Calculated properties

compound	case	functional	remark	result
Ga vacancy (V_Ga) near the heterojunction of pseudomorphic Al0.25Ga0.75N with GaN(0001)	1.6 Å into the Al0.25Ga0.75N from interface 1, the Ga face, (0001), of GaN against Al0.25Ga0.75N, at a site bonded to 4 N, Fermi level at the VBM of GaN, against α-Ga	r2SCAN	one site in one model; a broken-symmetry spin state; not checked against measurements	formation energy (charge +1) 7.40 eV
O_i near the Al2O3/Al0.25Ga0.75N(0001) interface	4.8 Å into the Al0.25Ga0.75N from interface 1, the Ga face, (0001), of Al0.25Ga0.75N against Al2O3, bonded to 2 Al + 2 Ga at charge +2, bonded to 3 Al at charge -2, Fermi level at the VBM of Al0.25Ga0.75N, against O2 molecules	HISS	one site in one model; includes a wider rearrangement of the stack; the defect moves or rebonds away from this site; not checked against measurements	formation energy (charge +2) -2.49 eV; formation energy (charge +1) -0.68 eV; formation energy (charge 0) 0.71 eV; formation energy (charge -1) 4.91 eV; formation energy (charge -2) 7.89 eV
O-vacancy defect near the Hf0.5Zr0.5O2(100) (orthorhombic)/Al2O3 (amorphous) interface	3.4 Å into the amorphous Al2O3 from interface 1, at a site bonded to 3 Al, Fermi level at the VBM of orthorhombic Hf0.5Zr0.5O2, against O2 molecules	HSE06	one site in one model; the defect moves or rebonds away from this site; a lower structure may be missing; not checked against measurements	formation energy (charge +2) -3.38 eV
Mo(PF3)5(ads) on I-precovered Mo(110) with an I areal density of 3.4 × 10^14 cm⁻²	1.75 nm² of surface per periodic cell	RPBE//rev-vdW-DF2	the same calculation in rev-vdW-DF2 missed its lab check on clean surfaces; an adsorbed state may be short-lived	formation energy (against Mo(s), HF(g), PH3(g) and H2(g)) -4.53 eV
Al(C2H5)Cp adsorbed on Al-terminated D023-ZrAl3(110)	-	r2SCAN+rVV10//rev-vdW-DF2	the same calculation in rev-vdW-DF2 missed its lab check; some starts fell apart, so it may be short-lived	formation energy (against Al(s), CH4(g) and H2(g)) 6.87 eV
Ge on Si's site near the interface of SiO2 on Si0.5Ge0.5(001) strained to Si	3.0 Å into the amorphous SiO2 from interface 1, at a site bonded to 4 O, Fermi level at the VBM of Si0.5Ge0.5, against Ge and Si	HSE06	one site in one model; not checked against measurements	formation energy (charge 0) 3.75 eV
interstitial O in a non-crystalline In-Ga-Zn mixed oxide (In:Ga:Zn = 5:1:6 by moles of metal)	at a site where it rests at charge 0 as a peroxide ion, with O bonded to Ga at 1.88 Å, In at 2.37 Å, and O bonded to Zn at 2.01 Å, Zn at 2.12 Å, In at 2.36 Å, Fermi level at the conduction band minimum, against ½O2	HSE06 (relaxed in HSE06)	a learned potential made the glass; not checked against measurements, and a related check on crystals missed; one site in one model; includes a lasting rearrangement of the glass	formation energy (charge -1) 0.35 eV
atomic H adsorbed on Si-terminated MnP-type RhSi(011) (axes b < a < c) precovered with 18.9 F per nm²	1.58 nm² cell	r2SCAN+rVV10//rev-vdW-DF2	the same calculation in rev-vdW-DF2 missed its lab check on clean surfaces; the surface itself rearranges; the layer rearranges into a lower form than its reference; an adsorbed state may be short-lived; may include a further rebuilding of the surface	formation energy (against H2(g)) 1.36 eV; change in adsorption energy from the clean surface (positive if weaker) 1.73 eV
CH2NHC adsorbed on the Co/Si termination of CoSi2(110)	-	rev-vdW-DF2	this method missed its lab check	formation energy (against CH4(g), NH3(g) and H2(g)) 2.68 eV
N_O substitutional defect near the Al2SiO5/GaN(0001) interface	0.8 Å into the amorphous Al2SiO5 from interface 1, the Ga face, (0001), of GaN against Al2SiO5, at a site bonded to 2 Al + 1 Ga, Fermi level at the VBM of GaN, against N2 molecules and O2 molecules	HSE06	one site in one model; not checked against measurements	formation energy (charge 0) 4.97 eV; formation energy (charge -1) 7.12 eV
atomic H adsorbed on Ru(10-15) precovered with 5.9 CO per nm²	1.69 nm² cell	optB88-vdW//rev-vdW-DF2	the same calculation in rev-vdW-DF2 missed its lab check on clean surfaces	formation energy (against H2(g)) -0.61 eV
F_i in the interfacial region of Si4O5N2 on Si(001)	0.6 Å into a-Si4O5N2 from interface 2, 1 Si neighbours at q = +1, 1 Si neighbours at q = -1, EF = E_VBM(Si), vs. F2 molecules	HSE06	one site in one model; includes a wider rearrangement of the stack; not checked against measurements	formation energy (charge +1) -4.04 eV
H* on Si-terminated TaSi2(10-12) with N preadsorbed at a coverage of 7.9 nm⁻²	1.53 nm² of surface per periodic cell	optB88-vdW//rev-vdW-DF2	the same calculation in rev-vdW-DF2 missed its lab check on clean surfaces; the surface itself rearranges; the search may have missed a lower arrangement of the layer; may include a further rebuilding of the surface	formation energy (against H2(g)) -1.14 eV; change in adsorption energy from the clean surface (positive if weaker) -0.81 eV
CHC(O)O adsorbed on Ir(100)	-	optB88-vdW//rev-vdW-DF2	the same calculation in rev-vdW-DF2 missed its lab check	formation energy (against CH4(g), H2O(g) and H2(g)) 2.12 eV
H interstitial defect in the vicinity of the monoclinic ZrO2(001)/a-SiO2 interface	depth 0.4 Å in amorphous SiO2 measured from interface 1, 1 O bonds in the +1 charge state, 2 Zr bonds in the -1 charge state, EF at VBM(m-ZrO2), chemical potential from isolated H2	HISS	one site in one model; the H stays a proton, with its electrons on the stack's own atoms; not checked against measurements	formation energy (charge 0) 1.29 eV
one F atom replacing one O atom in amorphous Ga-Zn oxide (Ga:Zn atomic ratio 1:5)	oxygen position formerly bound to gallium (1.87 Å) and zinc (2.02, 2.03, 2.12 Å), electron chemical potential at the CBM, atomic references ½F2 and ½O2	r2SCAN	a learned potential made the glass; not checked against measurements; one site in one model; includes a lasting rearrangement of the glass	formation energy (charge +1) -1.25 eV